compound; space group; system; functional; remark; ΔE_sub [eV]
NbSe₂Br₂; C2/m; tellurium substituting for selenium (Te(Se)) (site 1 of 2), substitution level 1/20; SevenNet-0+D3(BJ) (machine-learned potential); -; 0.38
MgCd₂Hg₂Te₅; F222; selenium substituting for tellurium (Se(Te)) (next to 4 Hg), substitution level 1/15; GGA-PBEsol; -; -0.07
ScPt₂Zn₃; P6/mmm; tantalum substituting for scandium (Ta(Sc)), substitution level 1/6; HSE; doubtful: it includes the strain energy of another functional's geometry; 2.00
rhombohedral perovskite BiAlO₃; -; chromium substituting for aluminum (Cr(Al)), substitution level 1/8; HSE; -; 2.00
Sr₂La₂O₅; Cmce; barium substituting for lanthanum (Ba(La)), substitution level 1/8; GGA-PBEsol; -; 3.94
ZrTiTa₂Si₈; Pmm2; niobium substituting for tantalum (Nb(Ta)) (site 2 of 2), substitution level 1/8; PET-MAD-S 1.6 (machine-learned potential); -; -0.40
Au₂Cu₂Sn; I4mm; palladium substituting for gold (Pd(Au)) (10-fold site), substitution level 1/10; HSE; doubtful: it includes the strain energy of another functional's geometry; -0.54
Ca₂In₈Ga; Cmmm; cadmium substituting for indium (Cd(In)) (site 3 of 3), substitution level 1/24; PET-MAD-S 1.6 (machine-learned potential); -; -0.03
Y₆RuIn₂; P31m; cadmium substituting for indium (Cd(In)), substitution level 1/6; BLYP; doubtful: it includes the strain energy of another functional's geometry; 0.24
KNa2LaCl6; R3; Li substituting for Na (site 1 of 2), 1 in 6; HSE; doubtful: it includes the strain energy of another functional's geometry; 0.15
Sn3Ge2Si7; P3m1; Al substituting for Si (site 7 of 7), 1 in 21; r2SCAN+SOC; doubtful: it includes the strain energy of another functional's geometry; 0.52
2H-MoTe2; P63/mmc; P substituting for Mo, 1 in 8; rev-vdW-DF2; -; 2.64